Task: estimate the r2SCAN+rVV10 with HSE06 band edges result for a bilayer with MoSe2 on top of WTeS (remark: this method failed a lab check: barrier for holes).
Answer: valence band discontinuity ΔE_v (positive if higher in WTeS) -0.392 eV